Calculated properties

Ni2CoTi2Si10 [R-3m, #166], neutral V_Ni defect, 45-atom cell, from the pure elements
functional: MACE-MPA-0 (machine-learned potential)
E_f: 2.17 eV

Ta2Pd9Ga [P4/mmm], neutral Pd vacancy (site 4 of 4), 24-atom cell, from the pure elements
functional: MACE-MPA-0 (machine-learned potential)
E_f: 1.78 eV

ZrHfCGe [P-6m2, #187], neutral Zr_Hf defect, 32-atom cell, from the pure elements
functional: r2SCAN
E_f: -0.03 eV

ordered Hf0.5Zr0.5OSe [Pmm2, #25], neutral Zr_Hf defect, 24-atom cell, from the pure elements
functional: rev-vdW-DF2
remark: doubtful: it includes the strain energy of another functional's geometry
E_f: 0.37 eV

Nb3Ti [Fm-3m, #225], neutral V_Nb defect (next to 4 Nb and 4 Ti), 32-atom cell, Ti-rich
functional: r2SCAN
remark: doubtful
E_f: 2.28 eV

Zn3Pd2Ti [P4mm, #99], neutral V_Pd defect (next to 4 Pd, 1 Ti and 9 Zn), 24-atom cell, from the pure elements
functional: r2SCAN
E_f: 1.68 eV

CoPtNiSi3 [R3m], neutral Si vacancy (next to 1 Co, 3 Ni, 3 Pt and 3 Si), 24-atom cell, from the pure elements
functional: r2SCAN
E_f: 2.07 eV

Zr2Pt3NiSi4 [P-4m2], neutral Ni vacancy, 40-atom cell, from the pure elements
functional: PBEsol
E_f: 1.68 eV

InAg2La5 [I4/mcm, #140], neutral Ag_La defect (14-fold site), 32-atom cell, from the pure elements
functional: PBEsol
E_f: 0.02 eV

In12ScSr3 [P4/mmm, #123], neutral V_In defect (site 5 of 5), 32-atom cell, from the pure elements
functional: HSE06
remark: doubtful: it includes the strain energy of another functional's geometry
E_f: 0.86 eV

CuPt5Mg2 [I4/mmm, #139], neutral Cu_Mg defect, 32-atom cell, from the pure elements
functional: LDA
remark: doubtful: it includes the strain energy of another functional's geometry
E_f: 2.08 eV

barium pyroselenite [C2/c, #15], neutral Cu_i defect, 32-atom cell, from the pure elements
functional: r2SCAN+D3(BJ)
E_f: 1.55 eV

Zr4TiC5 [R-3m], neutral Ti-on-Zr antisite (site 1 of 2), 30-atom cell, from the pure elements
functional: MACE-MPA-0 (machine-learned potential)
E_f: 0.46 eV

Ga6RhIr2 [P-3m1, #164], neutral V_Ir defect, 36-atom cell, from the pure elements
functional: PBEsol
E_f: 1.24 eV

TiZrThO6 [Cm, #8], neutral Ti_Th defect, 36-atom cell, from the pure elements
functional: PBEsol
E_f: 4.00 eV

ordered Mg0.125Cd0.75Zn0.125Se [I-4m2, #119], neutral H_i defect, 32-atom cell, from the pure elements
functional: MACE-MPA-0 (machine-learned potential)
E_f: 1.24 eV